Simulation summary

## NiTeO3 in Pnma
derived from the RPA on the spins' coupling (on r²SCAN+U's orbitals) results
abs(ΔE_RPA) between FM and the lowest-lying non-FM ordering: 23 meV per magnetic atom

## Bi3FeO6 in Cmc21
derived from the RPA on the spins' coupling (on r²SCAN+U's orbitals) results
remark: too small to rank the orders
abs(ΔE_RPA) between FM and the lowest-lying non-FM ordering: 3.5 meV per magnetic atom

## NiAsO3 in P1
derived from the RPA on the spins' coupling (on r²SCAN+U's orbitals) results
abs(ΔE_RPA) between FM and the lowest-lying non-FM ordering: 6 meV per magnetic atom

## BaMn2F6 in P-31m
derived from the RPA on the spins' coupling (on r²SCAN+U's orbitals) results
remark: too small to rank the orders
abs(ΔE_RPA) between FM and the lowest-lying non-FM ordering: 0.1 meV per magnetic atom